When orthorhombic Y₄C₅(100)/cubic ZrO₂(111) is calculated with r2SCAN+rVV10, the closest atomic contact across the interface is 2.41 Å and the interface dipole potential step ΔV is 0.28 eV.

When Fm-3m Co2FeAl(110) on Fd-3m La2Hf2O7(110) is calculated with r2SCAN+rVV10, the closest atomic contact across the interface is 1.91 Å and the interface dipole potential step ΔV is 1.53 eV.